| crystal | space group | method | remark | top optical phonon [cm⁻¹] |
|---|---|---|---|---|
| tetragonal Ta2Re | I4/mmm | HSE12 | without LO-TO splitting | 225 |